FeTa2 (#164) was studied in r2SCAN, where its mean Bader effective charge Q_B of Ta equals 0.34 e and its mean Bader effective charge Q_B of Fe equals -0.67 e.